RPBE on rescaled PBEsol geometries gives the B step (close-packed, with a triangular microfacet) on the (111) surface of Al3Sc (L12 structure, unreconstructed, one layer high, from the vicinal (332) surface with terraces 13.3 Å wide, second lowest-energy edge termination in PBEsol at midway chemical potentials, whose least coordinated atom is Sc with 7 neighbours, with 0.33 more Sc atoms per period than the crystal and its terraces would have) (remark: the same calculation in r2SCAN+rVV10 missed its lab check) a step formation energy per period (chemical potentials midway between the pure elements' limits) of 518 meV, a step formation energy per length (chemical potentials midway between the pure elements' limits) of 88.5 meV/Å, a step formation energy per period (Al-rich, at pure Al's chemical potential) of 807 meV and a step formation energy per period (Sc-rich, at pure Sc's chemical potential) of 228 meV. LDA on rescaled PBEsol geometries gives the step along [1-10] on the (110) surface of MoSi2 (C11b structure, unreconstructed, one layer high, from the vicinal (2 2 -1) surface with terraces 15.6 Å wide, third lowest-energy edge termination in PBEsol at midway chemical potentials, whose least coordinated atom is Mo with 5 neighbours, with 1 fewer Si atom per period than the crystal and its terraces would have) (remark: the same calculation in r2SCAN+rVV10 missed its lab check) a step formation energy per period (chemical potentials midway between the pure elements' limits) of 1568 meV, a step formation energy per length (chemical potentials midway between the pure elements' limits) of 348.6 meV/Å, a step formation energy per period (Mo-rich, at pure Mo's chemical potential) of 1132 meV and a step formation energy per period (Si-rich, at pure Si's chemical potential) of 2004 meV. r2SCAN+rVV10 on rescaled PBEsol geometries gives the close-packed step with a triangular microfacet (type B) between (111) terraces of cubic Cu [No. 225] (non-reconstructed (553) vicinal slab, 1 ML step height, 9.5 Å terrace width) (remark: this method missed its lab check) a step formation energy per period of 312 meV and a step formation energy per length of 123.7 meV/Å. LDA on rescaled PBEsol geometries gives the close-packed step with a triangular microfacet (type B) between (111) terraces of cubic Ag [No. 225] (non-reconstructed (775) vicinal slab, 1 ML step height, 15.7 Å terrace width) (remark: the same calculation in r2SCAN+rVV10 missed its lab check) a step formation energy per period of 264 meV and a step formation energy per length of 93.4 meV/Å. r2SCAN+rVV10 on rescaled PBEsol geometries predicts that the [1$\bar{1}$00]-oriented open step edge on the (0001) face of hexagonal Ru [No. 194] (stepped (11$\bar{2}$6) face without reconstruction, monolayer steps, 4.0 Å terrace width, two alternating step edges averaged) (remark: this method missed its lab check; run without spin, though a magnetic state lies lower) has a step formation energy per period of 1264 meV and a step formation energy per length of 270.2 meV/Å. RPBE on rescaled PBEsol geometries predicts that the step running along the [001] direction on the (110) facet of cubic W [No. 229] (non-reconstructed (320) vicinal slab, 1 ML step height, 11.2 Å terrace width) (remark: the same calculation in r2SCAN+rVV10 missed its lab check) has a step formation energy per period of 863 meV and a step formation energy per length of 270.0 meV/Å. DFT (PBEsol) predicts that the step along [1-10] on the (110) surface of Ta [Im-3m] (unreconstructed, one layer high, from the vicinal (7 7 -2) surface with terraces 11.5 Å wide) (remark: the same calculation in r2SCAN+rVV10 missed its lab check) has a step formation energy per period of 916 meV and a step formation energy per length of 197.3 meV/Å. LDA on rescaled PBEsol geometries gives the [11$\bar{2}$]-oriented open step edge on the (111) face of cubic Rh [No. 225] (non-reconstructed (132) vicinal slab, 1 ML step height, 5.3 Å terrace width) (remark: the same calculation in r2SCAN+rVV10 missed its lab check) a step formation energy per period of 1184 meV and a step formation energy per length of 257.5 meV/Å. LDA on rescaled PBEsol geometries predicts that the close-packed A-type step (square microfacet) on the N-terminated (111) surface of cubic NTi [No. 225] (single-height step on vicinal (113) with 4.3 Å wide terraces, no reconstruction, PBEsol lowest-energy edge at midpoint chemical potentials, minimum coordination number 3 at N, N-deficient by 0.33 atoms per repeat unit with respect to the bulk and terraces) (remark: the same calculation in r2SCAN+rVV10 missed its lab check; the unreconstructed terrace may be unstable against steps) has a step formation energy per period (chemical potentials midway between the pure elements' limits) of -671 meV, a step formation energy per length (chemical potentials midway between the pure elements' limits) of -227.0 meV/Å, a step formation energy per period (Ti-rich, at pure Ti's chemical potential) of -1397 meV and a step formation energy per period (N-rich, at pure N's chemical potential) of 55 meV. DFT (PBEsol) predicts that a step running parallel to [010] on Al-terminated (100) terraces of cubic AlRu [No. 221] (unreconstructed, one layer high, from the vicinal (501) surface with terraces 14.9 Å wide, second lowest-energy edge termination in PBEsol at midway chemical potentials, whose least coordinated atom is Al with 8 neighbours, with 0.5 fewer Al atoms per period than the crystal and its terraces would have) (remark: the same calculation in r2SCAN+rVV10 missed its lab check) has a step formation energy per period (chemical potentials midway between the pure elements' limits) of 1139 meV, a step formation energy per length (chemical potentials midway between the pure elements' limits) of 382.6 meV/Å, a step formation energy per period (Ru-rich, at pure Ru's chemical potential) of 832 meV and a step formation energy per period (Al-rich, at pure Al's chemical potential) of 1446 meV. DFT (PBEsol) predicts that the A-type step on the (111) surface of CoSi$_{2}$ (structure: fluorite (C1), reconstruction: none, terrace termination: full Si-Co-Si layer, step height: one layer, vicinal surface: (112), terrace width: 8.7 Å, edge termination: third lowest in PBEsol energy at mid-range μ, least coordinated atom: Co (CN 4), Si deficiency relative to bulk and terraces: 1 per period) (remark: the same calculation in r2SCAN+rVV10 missed its lab check) has a step formation energy per period (chemical potentials midway between the pure elements' limits) of 1537 meV, a step formation energy per length (chemical potentials midway between the pure elements' limits) of 409.0 meV/Å, a step formation energy per period (Co-rich, at pure Co's chemical potential) of 1099 meV and a step formation energy per period (Si-rich, at pure Si's chemical potential) of 1974 meV. DFT (PBEsol) predicts that the close-packed steps, alternately of type A and type B, between (0001) terraces of hexagonal Co [No. 194] (stepped (01$\bar{1}$6) face without reconstruction, monolayer steps, 6.4 Å terrace width, two alternating step edges averaged) (remark: the same calculation in r2SCAN+rVV10 missed its lab check) has a step formation energy per period of 475 meV and a step formation energy per length of 193.6 meV/Å. LDA on rescaled PBEsol geometries predicts that the step running along the [1$\bar{1}$1] direction on the (110) facet of Si$_{2}$W (C11b structure, unreconstructed, one layer high, from the vicinal (3 2 -1) surface with terraces 9.8 Å wide, third lowest-energy edge termination in PBEsol at midway chemical potentials, whose least coordinated atom is W with 5 neighbours, with 1 fewer Si atom per period than the crystal and its terraces would have) (remark: the same calculation in r2SCAN+rVV10 missed its lab check) has a step formation energy per period (chemical potentials midway between the pure elements' limits) of 1964 meV, a step formation energy per length (chemical potentials midway between the pure elements' limits) of 436.1 meV/Å, a step formation energy per period (W-rich, at pure W's chemical potential) of 1639 meV and a step formation energy per period (Si-rich, at pure Si's chemical potential) of 2288 meV. RPBE on rescaled PBEsol geometries predicts that a step running parallel to [011] on Al-terminated (100) terraces of cubic AlNi [No. 221] (unreconstructed, one layer high, from the vicinal (2 -1 1) surface with terraces 4.0 Å wide, third lowest-energy edge termination in PBEsol at midway chemical potentials, whose least coordinated atom is Al with 4 neighbours, with 1 more Al atom per period than the crystal and its terraces would have) (remark: the same calculation in r2SCAN+rVV10 missed its lab check) has a step formation energy per period (chemical potentials midway between the pure elements' limits) of 1253 meV, a step formation energy per length (chemical potentials midway between the pure elements' limits) of 303.8 meV/Å, a step formation energy per period (Ni-rich, at pure Ni's chemical potential) of 1897 meV and a step formation energy per period (Al-rich, at pure Al's chemical potential) of 609 meV. DFT (PBEsol) gives the close-packed step with a triangular microfacet (type B) between (111) terraces of NiSi$_{2}$ (fluorite structure, unreconstructed, terrace ending in a whole Si-Ni-Si layer, one layer high, from the vicinal (553) surface with terraces 14.3 Å wide, third lowest-energy edge termination in PBEsol at midway chemical potentials, whose least coordinated atom is Si with 4 neighbours, with 1 more Si atom per period than the crystal and its terraces would have) (remark: the same calculation in r2SCAN+rVV10 missed its lab check) a step formation energy per period (chemical potentials midway between the pure elements' limits) of 956 meV, a step formation energy per length (chemical potentials midway between the pure elements' limits) of 250.8 meV/Å, a step formation energy per period (Ni-rich, at pure Ni's chemical potential) of 1294 meV and a step formation energy per period (Si-rich, at pure Si's chemical potential) of 618 meV. RPBE on rescaled PBEsol geometries gives the step running along the [011] direction on the (100) facet of cubic Ir [No. 225] (non-reconstructed (5 $\bar{1}$ 1) vicinal slab, 1 ML step height, 6.8 Å terrace width) (remark: the same calculation in r2SCAN+rVV10 missed its lab check) a step formation energy per period of 144 meV and a step formation energy per length of 52.2 meV/Å. LDA on rescaled PBEsol geometries predicts that the step running along the [011] direction on the (100) facet of cubic Al [No. 225] (non-reconstructed (5 $\bar{1}$ 1) vicinal slab, 1 ML step height, 7.1 Å terrace width) (remark: the same calculation in r2SCAN+rVV10 missed its lab check) has a step formation energy per period of 117 meV and a step formation energy per length of 41.4 meV/Å. RPBE on rescaled PBEsol geometries predicts that the step running along the [1$\bar{1}$0] direction on the (110) facet of cubic Mo [No. 229] (non-reconstructed (7 7 $\bar{2}$) vicinal slab, 1 ML step height, 10.9 Å terrace width) (remark: the same calculation in r2SCAN+rVV10 missed its lab check) has a step formation energy per period of 714 meV and a step formation energy per length of 159.1 meV/Å.